Simulation summary

## SiMe3F adsorbed on hydroxylated monoclinic ZrO2(-111), with 4.5 bridging OH per nm², coverage 0.75 per nm², intact
r2SCAN+rVV10 results
remark: at best metastable, as a reacted form is lower in r2SCAN+rVV10
net Bader charge on the adsorbate: 0.00 e
vacuum level shift on adsorption: -0.56 eV

## SiMe3(NMe2) adsorbed on TiN(111), with a full layer of NH in the places of the next N, adsorbed without dissociation, 1.08/nm²
r2SCAN+rVV10 results
remark: an idealized termination
net Bader charge on the adsorbate: 0.01 e
work function change on adsorption: -0.12 eV